Computed values

Task: estimate the r²SCAN result for Cd substituting for Ga (site 1 of 3) in Ga6P3Sb2As in P1 (1 in 18) (remark: doubtful).
Answer: ΔE_sub 1.03 eV

Task: estimate the optB86b-vdW result for a scandium atom occupying a zirconium lattice site (ScZr) in trigonal Ta2ZrC3 in P-3m1 (1 in 4) (remark: doubtful: it includes the strain energy of another functional's geometry).
Answer: ΔE_sub -0.01 eV

Task: estimate the r²SCAN result for a boron atom occupying a nitrogen lattice site (BN) (next to 3 Hf and 3 Zr) in hexagonal Zr3HfN4 in P-6m2 (1 in 16) (remark: doubtful).
Answer: ΔE_sub 3.17 eV

Task: estimate the PBE result for a lead atom occupying an indium lattice site (PbIn) in zinc-blende BiIn (1 in 16) (remark: doubtful).
Answer: ΔE_sub 0.40 eV

Q: What does PBE give for Nb substituting for Re in Li2IrReO6 in R3 (1 in 4) (remark: doubtful: it includes the strain energy of another functional's geometry)?
A: The ΔE_sub is -2.58 eV.

Q: What does r²SCAN+D3(BJ) give for a hydrogen atom occupying an oxygen lattice site (HO) (4-fold site) in rhombohedral Nb2LiNaO6 in R3 (1 in 24)?
A: The ΔE_sub is 4.90 eV.

Task: estimate the PBE result for a fluorine atom occupying an oxygen lattice site (FO) in ReO3-type WO3 (1 in 24) (remark: doubtful: it includes the strain energy of another functional's geometry).
Answer: ΔE_sub -1.58 eV

Q: What does PBEsol give for Ga substituting for Li in LiCd in Fd-3m (1 in 16) (remark: doubtful: it includes the strain energy of another functional's geometry)?
A: The ΔE_sub is 0.29 eV.